First-principles data

At the PBEsol+DMFT level, the (100) facet of tetragonal Mn-Co-Ni compound Mn2CoNi (space group I-4m2, tetragonal) (5.2 Å slab) shows a largest lasting moment of a d shell in the paramagnet of 3.596 μB and a largest instantaneous moment of a d shell of 3.736 μB.
According to PBEsol+DMFT, NbW4CrN6 (space group P-6m2) (remark: not the ground state) has a largest lasting moment of a d shell in the paramagnet of 4.283 μB and a largest instantaneous moment of a d shell of 4.375 μB.
At the PBEsol+DMFT level, the point defect V_{Sr} (q = 0) in tetragonal strontium copper oxide SrCu3O4 (space group P4/mmm, tetragonal) (supercell of 32 atoms) shows a largest lasting moment of a d shell in the paramagnet of 0.606 μB and a largest instantaneous moment of a d shell of 0.926 μB.
At the PBEsol+DMFT level, Sr3TaTi2O9 (space group P-3m1) shows a largest lasting moment of a d shell in the paramagnet of 0.166 μB and a largest instantaneous moment of a d shell of 1.247 μB.
At the PBEsol+DMFT level, Mo substituting for Ca in orthorhombic CaZrO3 (space group Pnma) (1 in 8) shows a largest lasting moment of a d shell in the paramagnet of 3.632 μB and a largest instantaneous moment of a d shell of 3.731 μB.
At the PBEsol+DMFT level, PtNi2CuRu4 (space group P4mm) shows a largest lasting moment of a d shell in the paramagnet of 0.279 μB, a largest instantaneous moment of a d shell of 1.595 μB and a mass enhancement of the quasiparticles of 1.326.
At the PBEsol+DMFT level, the point defect Ga_{Si} (next to 3 Ge, 3 Mo, 2 Si and 1 Ta) in monoclinic Mo3TaGe4Si4 (space group Pm, monoclinic) (25% Ga-doped) shows a largest lasting moment of a d shell in the paramagnet of 0.110 μB and a largest instantaneous moment of a d shell of 1.741 μB.
At the PBEsol+DMFT level, tetragonal vanadium palladium sulfide V4PdS8 (space group I-4m2, tetragonal) shows a largest lasting moment of a d shell in the paramagnet of 0.716 μB and a largest instantaneous moment of a d shell of 1.935 μB.
According to PBEsol+DMFT, cubic scandium vanadium fluoride ScVF6 (space group Fm-3m, cubic) has a largest lasting moment of a d shell in the paramagnet of 1.961 μB and a largest instantaneous moment of a d shell of 2.079 μB.
At the PBEsol+DMFT level, monoclinic V2AgNaO4F4 (space group P2/c, monoclinic) shows a largest lasting moment of a d shell in the paramagnet of 0.007 μB and a largest instantaneous moment of a d shell of 1.439 μB.
At the PBEsol+DMFT level, a neutral Si vacancy (next to 2 Hf, 4 Pt and 2 Si) in HfMoPt4Si6 (space group Pm) (24-atom cell) shows a largest lasting moment of a d shell in the paramagnet of 0.028 μB and a largest instantaneous moment of a d shell of 1.697 μB.
According to PBEsol+DMFT, the (101) facet of tetragonal cobalt silicide Co3Si (space group I4/mcm, tetragonal) (4.0 Å slab) has a largest lasting moment of a d shell in the paramagnet of 0.761 μB, a largest instantaneous moment of a d shell of 1.571 μB and a mass enhancement of the quasiparticles of 2.173.
According to PBEsol+DMFT, the point defect Sb_{Pt} in a sheet of manganese platinum oxide MnPt3O8 (on 1 of 9 sublattice sites) has a largest lasting moment of a d shell in the paramagnet of 3.493 μB and a largest instantaneous moment of a d shell of 3.630 μB.
At the PBEsol+DMFT level, the point defect Cu_{In} in hexagonal InYO3 (space group P63cm, hexagonal) (on 1 of 6 sublattice sites) shows a largest lasting moment of a d shell in the paramagnet of 0.027 μB and a largest instantaneous moment of a d shell of 0.830 μB.
At the PBEsol+DMFT level, trigonal barium titanium manganese oxide Ba3Ti2MnO9 (space group P-3m1, trigonal) shows a largest lasting moment of a d shell in the paramagnet of 2.945 μB and a largest instantaneous moment of a d shell of 3.155 μB.
According to PBEsol+DMFT, cubic cesium rubidium iron fluoride Cs2RbFeF6 (space group Fm-3m, cubic) has a largest lasting moment of a d shell in the paramagnet of 4.807 μB and a largest instantaneous moment of a d shell of 4.825 μB.